## ordered Ge₀.₆₂₅Si₀.₃₇₅ (P4̄m2), neutral silicon vacancy (V_Si) (next to 2 Ge and 2 Si), 32-atom cell, Ge-rich
PBEsol results
E_form: 2.73 eV

## PbGe11O16 (C222)
PBEsol results
effective mass of electrons: 0.47 m₀

## La3IrSn3Ge2 (P-62m), (10-10) surface, 13.2 Å film
r2SCAN results
remark: doubtful: the cells may differ in a second way, such as a distortion that only some of them made, so their differences needn't come from the stated change
electronic DOS in a window of about ±0.2 eV centered on the Fermi energy: 0.411 states/eV per atom

## Ti₂NbIn (P4/mmm), neutral indium antisite on the niobium site (In_Nb), 32-atom cell, from the pure elements
r2SCAN results
E_form: -0.25 eV

## Ti5Si3 (P63/mcm), Cu substituting for Ti (15-fold site), 1 in 20
PBEsol results
electronic DOS in a window of about ±0.4 eV centered on the Fermi energy: 0.696 states/eV per atom

## (1 1 0)-oriented V₂FeGa surface (Ama2), 5.6 Å film
PBEsol results
remark: doubtful
magnetization M: 0.09 Bohr magnetons per atom

## (1 0 0)-oriented Au₂Zn₂In surface (I4/mmm), 9.2 Å film
BEEF-vdW results
electronic DOS in a window of about ±0.2 eV centered on the Fermi energy: 0.363 states/eV per atom

## NbCrB8 (C2/m)
PBEsol results
electronic DOS in a window of about ±0.4 eV centered on the Fermi energy: 0.226 states/eV per atom
G_VRH: 219.1 GPa
Hill Young's modulus EH: 516.2 GPa
largest normal-mode wavenumber at the simulation cell's Brillouin-zone center: 932.2 cm-1
formation energy referenced to the Immm phases of CrB₄ and NbB₄: 53.54 meV atom⁻¹
Poisson's ratio (Voigt–Reuss–Hill average): 0.178

## TiMoCo₆ (Pmm2), neutral cobalt antisite on the titanium site (Co_Ti), 32-atom cell, from the pure elements
PBEsol results
E_form: 1.42 eV

## V6WO12 (R-3), (11-20) surface, 8.9 Å film
r2SCAN results
largest local spin magnetic moment μ_spin: 1.713 Bohr magnetons

## Sn₅Ge₃Si₄ (Pm), bismuth replacing tin (Bi_Sn) (site 5 of 5), 1 in 10
LDA results
electronic DOS in a window of about ±0.4 eV centered on the Fermi energy: 0.185 states/eV per atom

## Ag₂Ga₃Sn₃ (C222)
SevenNet-l3i5 (machine-learned potential) results
formation energy per atom: 0.06 eV/atom

## ordered In₀.₅Al₀.₅N (Pmn2₁)
HSE06 results
calculated largest gap near EF: 2.260 eV
calculated energy separation between the highest filled and lowest empty states: 2.260 eV
measured: In0.5Al0.5N (alloy, wurtzite, P63mc): optical gap 2.56 eV (film, sputtered on sapphire, degenerate n-type 10^20-10^21 cm-3, Burstein-Moss shifted)

## (1 1 0)-oriented xenotime-type ScAsO₄ surface, 9.5 Å film
MACE-MPA-0 (machine-learned potential) results
surface formation energy: 0.73 J m⁻²

## Cu₄Zn₂Ge₂S₄TeSe₃ (P1)
r2SCAN results
formation energy per atom: -0.46 eV/atom

## MgCdZn₂O₄ (I4̄m2)
HSEsol results
remark: doubtful
directionally averaged hole effective mass (harmonic mean): 0.640 m₀

## Rh₃CuGa₄ (I4/mmm)
HSE06 results
electronic DOS in a window of about ±0.2 eV centered on the Fermi energy: 0.186 states/eV per atom

## In₃GaPSb₃ (R3m)
HSE06 results
remark: doubtful: it includes the strain energy of another functional's geometry
formation energy per atom: -0.21 eV/atom

## β′-MoO₃, rhodium replacing molybdenum (Rh_Mo) (site 2 of 2), 1 in 8
HLE17 results
calculated largest gap near EF: 0.416 eV
calculated energy separation between the highest filled and lowest empty states: 0.416 eV
measured: undoped MoO3 (Pnma): optical gap 3.1 eV (commercial sample, approximate, optical absorption edge)

## Mg4ScZn5 (P4/mmm), (101) surface, 12.8 Å film
PBEsol results
remark: doubtful
electronic DOS in a window of about ±0.2 eV centered on the Fermi energy: 0.509 states/eV per atom

## Hg₂Zn₂S₃Se (Cm)
SOGGA11 results
average volume per atom: 25.3 Å3/atom

## Cu₂NiGeO₅ (C2/m)
r2SCAN results
formation energy per atom: -1.16 eV/atom

## (0 0 1)-oriented SrPO₃F surface (P2₁/c), 10.3 Å film
HSE06 results
E_vac − E_CBM: 1.34 eV

## YAgZrS₄ (Imma)
WC results
calculated band-gap energy: 0.55 eV

## Ba2Au (I4/mcm), (100) surface, 15.7 Å film
PBEsol results
vacuum work function: 2.33 eV

## Ba₄C₄BrCl (C2)
PBEsol results
remark: doubtful: the average over energy may be far from the value at the Fermi level itself, and can even change the other way
electronic DOS in a window of about ±0.4 eV centered on the Fermi energy: 0.357 states/eV per atom

## (112̄0)-oriented Mg₂Cd₃SSe₄ surface (R3m), 6.3 Å film
LDA results
E_vac − E_CBM: 3.85 eV

## TiMnS4 (C2/m)
HSE06 results
calculated band-gap energy: 0.00 eV

## (101̄0)-oriented Ba₇Sr₄Ca surface (P3̄m1), 17.5 Å film
HSE03 results
remark: doubtful: it includes the strain energy of another functional's geometry
surface formation energy: 0.37 J m⁻²

## TlSnGaF₆ (P3), lead replacing tin (Pb_Sn), 1 in 6
N12 results
remark: doubtful: it includes the strain energy of another functional's geometry
substitution energy: -0.23 eV

## Hf4CoP (P4/mcc), (101) surface, 8.1 Å film
MACE-MPA-0 (machine-learned potential) results
surface formation energy: 1.76 J m⁻²

## La₄Fe₄Si₅Ge₃ (Cm)
r2SCAN results
formation energy per atom: -0.52 eV/atom